Simulation summary

Compound; Space group; Functional; Result
Y2Rh12As7; P-3; DFT-r2SCAN; "shortest Rh–As bond length 2.40 Å; shortest Y–As bond length 3.07 Å"
Zr6FeCo5; Cmmm; DFT-r2SCAN; "shortest Zr–Fe bond length 2.76 Å; shortest Zr–Co bond length 2.77 Å"
BaPdTe; P63/mmc; r²SCAN+rVV10; "shortest Pd–Te bond length 2.72 Å; shortest Ba–Pd bond length 3.53 Å"
BaMgZn2In2; P-3m1; DFT-r2SCAN; "shortest Zn–In bond length 2.69 Å; shortest Mg–Zn bond length 3.08 Å; shortest Ba–In bond length 3.62 Å"
Pb3Ga3Ge2SbO14; P321; DFT-r2SCAN; "shortest Ge–O bond length 1.72 Å; shortest Ga–O bond length 1.84 Å; shortest Sb–O bond length 1.98 Å; shortest Pb–O bond length 2.51 Å"
Zr3V2Ga4; Pnma; DFT-r2SCAN; "nearest-neighbour Ga–Ga distance 2.57 Å; shortest V–Ga bond length 2.58 Å; shortest Zr–Ga bond length 2.70 Å"
Hf2Ni2Sn; P4/mbm; DFT-r2SCAN; "nearest-neighbour Ni–Ni distance 2.50 Å; shortest Hf–Ni bond length 2.67 Å; shortest Ni–Sn bond length 2.77 Å"
SrCaCu3; Cmcm; DFT-r2SCAN; "nearest-neighbour Cu–Cu distance 2.44 Å; shortest Ca–Cu bond length 2.98 Å; shortest Sr–Cu bond length 3.22 Å"